Simulation summary

Crystal; Symmetry; Case; Method; Total net spin on hafnium atoms [electrons]; Total net spin on oxygen atoms [electrons]; Total net spin on scandium atoms [electrons]; Total net spin on tin atoms [electrons]
monoclinic hafnia; #14; Sc–Sn defect pair (ScHf–SnHf), defect charge 0, electron spin 1/2, point symmetry ~C1; r2SCAN on HSE06 geometries; -0.04; 1.05; -0.01; 0.00